DFT results

- fluorite CaF2, vacancy-O pair (VF–OF), global-minimum configuration found for each charge state: HSE06 (remark: the supercell may bias an open shell's anisotropy; not checked against measurements) thermodynamic transition level ε(+1/0) relative to the valence band maximum at a hydrostatic volumetric strain of -1.5% 3.704 eV, thermodynamic transition level ε(+1/0) relative to the valence band maximum at a hydrostatic volumetric strain of +1.5% 3.731 eV, charge transition level ε(+1/0) relative to the VBM at -2% biaxial strain in the (001) plane, most favorable defect orientation 3.625 eV, charge transition level ε(+1/0) relative to the VBM at +2% biaxial strain in the (001) plane, most favorable defect orientation 3.636 eV, ε(+1/0) − E_VBM for the lowest-energy orientation under [110] uniaxial stress at -1% strain 3.713 eV, ε(+1/0) − E_VBM for the lowest-energy orientation under [110] uniaxial stress at +1% strain 3.709 eV
- 2H-AlN, Hf-Ca pair (HfAl–CaAl), global-minimum configuration found for each charge state: HSE06 (remark: its two charges lie on unlike sites or axes; not checked against measurements) thermodynamic transition level ε(+1/0) relative to the valence band maximum at a hydrostatic volumetric strain of -1.5% 0.619 eV, thermodynamic transition level ε(+1/0) relative to the valence band maximum at a hydrostatic volumetric strain of +1.5% 0.604 eV, thermodynamic transition level ε(+1/0) relative to the valence band maximum under -2% biaxial strain in the (001) plane 0.805 eV, thermodynamic transition level ε(+1/0) relative to the valence band maximum under +2% biaxial strain in the (001) plane 0.419 eV, ε(+1/0) − E_VBM for the lowest-energy orientation under [100] uniaxial stress at -1% strain 0.660 eV, ε(+1/0) − E_VBM for the lowest-energy orientation under [100] uniaxial stress at +1% strain 0.592 eV
- sphalerite ZnSe, vacancy-vacancy pair (VSe–VSe), global-minimum configuration found for each charge state: HSE06 (remark: the pair may not be bound; not checked against measurements) thermodynamic transition level ε(+4/+2) relative to the valence band maximum at a hydrostatic volumetric strain of -1.5% 0.470 eV, thermodynamic transition level ε(+4/+2) relative to the valence band maximum at a hydrostatic volumetric strain of +1.5% 0.750 eV, charge transition level ε(+4/+2) relative to the VBM at -2% biaxial strain in the (001) plane, most favorable defect orientation 0.353 eV, charge transition level ε(+4/+2) relative to the VBM at +2% biaxial strain in the (001) plane, most favorable defect orientation 0.644 eV, ε(+4/+2) − E_VBM for the lowest-energy orientation under [110] uniaxial stress at -1% strain 0.505 eV, ε(+4/+2) − E_VBM for the lowest-energy orientation under [110] uniaxial stress at +1% strain 0.623 eV
- zinc-blende GaAs, Cu-As pair (CuGa–AsGa), global-minimum configuration found for each charge state: HSE06 thermodynamic transition level ε(0/-1) relative to the valence band maximum at a hydrostatic volumetric strain of -1.5% 1.035 eV, thermodynamic transition level ε(0/-1) relative to the valence band maximum at a hydrostatic volumetric strain of +1.5% 0.983 eV, charge transition level ε(0/-1) relative to the VBM at -2% biaxial strain in the (001) plane, most favorable defect orientation 0.958 eV, charge transition level ε(0/-1) relative to the VBM at +2% biaxial strain in the (001) plane, most favorable defect orientation 0.825 eV, ε(0/-1) − E_VBM for the lowest-energy orientation under [110] uniaxial stress at -1% strain 0.949 eV, ε(0/-1) − E_VBM for the lowest-energy orientation under [110] uniaxial stress at +1% strain 0.952 eV
- HfZrO4 (Pc), Ta-Mg pair (TaHf–MgHf), atomically ordered alloy, global-minimum geometry for each charge state q: HSE06 (remark: the supercell may bias an open shell's anisotropy; its two charges lie on unlike sites or axes; not checked against measurements) thermodynamic transition level ε(-1/-2) relative to the valence band maximum at a hydrostatic volumetric strain of -1.5% 5.056 eV, thermodynamic transition level ε(-1/-2) relative to the valence band maximum at a hydrostatic volumetric strain of +1.5% 4.949 eV, thermodynamic transition level ε(-1/-2) relative to the valence band maximum under -2% biaxial strain in the (001) plane 5.071 eV, thermodynamic transition level ε(-1/-2) relative to the valence band maximum under +2% biaxial strain in the (001) plane 4.945 eV, Fermi level above E_V at which the stable charge state changes between -1 and -2, at -1% strain under uniaxial stress along [100] 4.976 eV, Fermi level above E_V at which the stable charge state changes between -1 and -2, at +1% strain under uniaxial stress along [100] 5.018 eV
- alpha-Al2O3 (R-3c), Re on Al's site, in its lowest form at each charge: HSE06 (remark: the supercell may bias an open shell's anisotropy; not checked against measurements) thermodynamic transition level ε(+1/0) relative to the valence band maximum at a hydrostatic volumetric strain of -1.5% 4.762 eV, thermodynamic transition level ε(+1/0) relative to the valence band maximum at a hydrostatic volumetric strain of +1.5% 4.739 eV, thermodynamic transition level ε(+1/0) relative to the valence band maximum under -2% biaxial strain in the (001) plane 4.697 eV, thermodynamic transition level ε(+1/0) relative to the valence band maximum under +2% biaxial strain in the (001) plane 4.562 eV, ε(+1/0) − E_VBM for the lowest-energy orientation under [100] uniaxial stress at -1% strain 4.732 eV, ε(+1/0) − E_VBM for the lowest-energy orientation under [100] uniaxial stress at +1% strain 4.710 eV
- HfSiO4 (I41/amd), Si-Al pair (SiHf–AlSi), global-minimum configuration found for each charge state: HSE06 (remark: the pair may not be bound; the supercell may bias an open shell's anisotropy; not checked against measurements) thermodynamic transition level ε(-2/-3) relative to the valence band maximum at a hydrostatic volumetric strain of -1.5% 6.062 eV, thermodynamic transition level ε(-2/-3) relative to the valence band maximum at a hydrostatic volumetric strain of +1.5% 5.702 eV, thermodynamic transition level ε(-2/-3) relative to the valence band maximum under -2% biaxial strain in the (001) plane 6.305 eV, thermodynamic transition level ε(-2/-3) relative to the valence band maximum under +2% biaxial strain in the (001) plane 5.589 eV, ε(-2/-3) − E_VBM for the lowest-energy orientation under [100] uniaxial stress at -1% strain 5.998 eV, ε(-2/-3) − E_VBM for the lowest-energy orientation under [100] uniaxial stress at +1% strain 5.827 eV
- diamond cubic Si, Ni-S pair (Ni_i–S_Si), global-minimum configuration found for each charge state: HSE06 thermodynamic transition level ε(+1/0) relative to the valence band maximum at a hydrostatic volumetric strain of -1.5% 0.478 eV, thermodynamic transition level ε(+1/0) relative to the valence band maximum at a hydrostatic volumetric strain of +1.5% 0.550 eV, charge transition level ε(+1/0) relative to the VBM at -2% biaxial strain in the (001) plane, most favorable defect orientation 0.335 eV, charge transition level ε(+1/0) relative to the VBM at +2% biaxial strain in the (001) plane, most favorable defect orientation 0.274 eV, ε(+1/0) − E_VBM for the lowest-energy orientation under [110] uniaxial stress at -1% strain 0.416 eV, ε(+1/0) − E_VBM for the lowest-energy orientation under [110] uniaxial stress at +1% strain 0.411 eV
- MgO (Fm-3m), Li on Mg's site next to N on O's site, in its lowest form at each charge: HSE06 (remark: the supercell may bias an open shell's anisotropy; not checked against measurements) thermodynamic transition level ε(0/-1) relative to the valence band maximum at a hydrostatic volumetric strain of -1.5% 1.715 eV, thermodynamic transition level ε(0/-1) relative to the valence band maximum at a hydrostatic volumetric strain of +1.5% 1.696 eV, charge transition level ε(0/-1) relative to the VBM at -2% biaxial strain in the (001) plane, most favorable defect orientation 1.678 eV, charge transition level ε(0/-1) relative to the VBM at +2% biaxial strain in the (001) plane, most favorable defect orientation 1.662 eV, ε(0/-1) − E_VBM for the lowest-energy orientation under [110] uniaxial stress at -1% strain 1.702 eV, ε(0/-1) − E_VBM for the lowest-energy orientation under [110] uniaxial stress at +1% strain 1.692 eV